{"formula": "CH3N* → CH2N* + H*, Al/Cu-terminated θ-CuAl2(101)", "xc": "rev-vdW-DF2", "remark": "this method missed its lab check", "ETS − EIS, with the adsorbed reactant as initial state [eV]": 1.36}
{"formula": "the reaction Ru(cod)(CO)3* → Ru(cyclo[CCH2CH2CHCHCH2CH2CH])(CO)3* + H* on Ru(0001) precovered with 1.3 cod per nm²", "case": "1.59 nm² cell, cod: 1,5-cyclooctadiene", "xc": "RPBE//rev-vdW-DF2", "remark": "an adsorbed state may be short-lived; only an estimate, as no saddle converged", "ETS − EIS, with the adsorbed reactant as initial state [eV]": 0.87}
{"formula": "the reaction NiCp(NO)* → Ni(Cp)* + NO* on Ni-terminated δ-Ni2Si(100) (axes b < a < c)", "xc": "r²SCAN+rVV10//rev-vdW-DF2", "remark": "the same calculation in rev-vdW-DF2 missed its lab check; an adsorbate's ring lies on the surface, and has nearly left its metal", "ETS − EIS, with the adsorbed reactant as initial state [eV]": 0.67}
{"formula": "N2H4* → NH2NH* + H* on Rh(111) precovered with 3.0 PF3/nm²", "case": "1.01 nm² surface supercell", "xc": "rev-vdW-DF2", "remark": "this method missed its lab check on clean surfaces' barriers", "ETS − EIS, with the adsorbed reactant as initial state [eV]": 0.96, "Ea of the reverse step, with the products adsorbed apart as the reference [eV]": 1.24, "coverage-induced shift of the transition-state energy from its clean-surface value, both relative to the gas phase [eV]": -0.13}
{"formula": "splitting of W(CO)4* into co-products W(CO)3* and CO* on the (110) face of tungsten", "xc": "RPBE//rev-vdW-DF2", "remark": "a ligand is bound by another atom than usual", "ETS − EIS, with the adsorbed reactant as initial state [eV]": 0.59}
{"formula": "the reaction SiHCl3* → SiHCl2* + Cl* on Si-terminated PtSi(011) (axes b < a < c) precovered with 3.8 PF3 per nm²", "case": "1.58 nm² cell", "xc": "r²SCAN+rVV10//rev-vdW-DF2", "remark": "the same calculation in rev-vdW-DF2 missed its lab check on clean surfaces' barriers; the layer has a lower arrangement that the search missed; the barrier may be too high, as the path starts above the reactants' lowest state; the layer rearranges into a higher form than its reference, and a lower one may exist; the saddle is mainly another motion than the bond's breaking", "ETS − EIS, with the adsorbed reactant as initial state [eV]": 0.68, "transition-state energy referenced to the vapor-phase reactant [eV]": 0.21}
{"formula": "reaction MoCp(CO)2(NO)* → MoCp(CO)2* + NO* on Mo(321) precovered with 6.6 CO per nm²", "case": "1.67 nm² surface supercell", "xc": "RPBE//rev-vdW-DF2", "remark": "the saddle has no imaginary mode on a rigid slab; the layer rearranges into a higher form than its reference, and a lower one may exist", "ETS − EIS, with the adsorbed reactant as initial state [eV]": 0.58, "transition-state energy referenced to the vapor-phase reactant [eV]": -0.92}
{"formula": "CH3CH2I* → CH2CH2I* + H* on Ir(111) precovered with 2.9 CH2CHCH2/nm²", "case": "1.03 nm² surface supercell", "xc": "r²SCAN+rVV10//rev-vdW-DF2", "remark": "the same calculation in rev-vdW-DF2 missed its lab check on clean surfaces' barriers; the layer rearranges into a higher form than its reference, and a lower one may exist; further bonds break past the saddle", "ETS − EIS, with the adsorbed reactant as initial state [eV]": 0.38, "Ea of the reverse step, with the products adsorbed apart as the reference [eV]": 0.48, "coverage-induced shift of the transition-state energy from its clean-surface value, both relative to the gas phase [eV]": 0.57}
{"formula": "Ti(C6H6)2* → Ti(C6H6)* + C6H6* on C54-TiSi2(111) (Si-terminated) with 8.8 Si/nm² preadsorbed", "case": "1.82 nm² surface supercell", "xc": "r²SCAN+rVV10//rev-vdW-DF2", "remark": "the same calculation in rev-vdW-DF2 missed its lab check on clean surfaces' barriers; the search may have missed a lower arrangement of the layer; DFT didn't follow the whole path", "ETS − EIS, with the adsorbed reactant as initial state [eV]": 0.84, "transition-state energy referenced to the vapor-phase reactant [eV]": -1.41}
{"formula": "bond scission in adsorbed CH2CCHCCH2 yielding CH2CCHCCH* + H* on the Ni/Si termination of NiSi(010) (Miller indices for b < a < c)", "xc": "r²SCAN+rVV10//rev-vdW-DF2", "remark": "the same calculation in rev-vdW-DF2 missed its lab check; the barrier may be too low, as DFT didn't follow the whole path", "ETS − EIS, with the adsorbed reactant as initial state [eV]": 1.29}
{"formula": "reaction AlH2(hfac)* → AlH(hfac)* + H* on Cu(111)", "case": "hfac: hexafluoroacetylacetonate", "xc": "r²SCAN+rVV10//rev-vdW-DF2", "remark": "the same calculation in rev-vdW-DF2 missed its lab check; a bond is so stretched that an adsorbate may be little more than its pieces; the saddle is mainly another motion than the bond's breaking", "ETS − EIS, with the adsorbed reactant as initial state [eV]": 0.02}
{"formula": "reaction AlH(CH3)2* → AlH(CH3)* + CH3* on Al-terminated RuAl(100) precovered with 1.9 tmm per nm²", "case": "1.07 nm² cell, tmm: trimethylenemethane", "xc": "optB88-vdW//rev-vdW-DF2", "remark": "the same calculation in rev-vdW-DF2 missed its lab check on clean surfaces' barriers", "ETS − EIS, with the adsorbed reactant as initial state [eV]": 1.04, "Ea of the reverse step, with the products adsorbed apart as the reference [eV]": 0.65, "transition-state energy referenced to the vapor-phase reactant [eV]": -0.96, "coverage-induced shift of the transition-state energy from its clean-surface value, both relative to the gas phase [eV]": 0.36}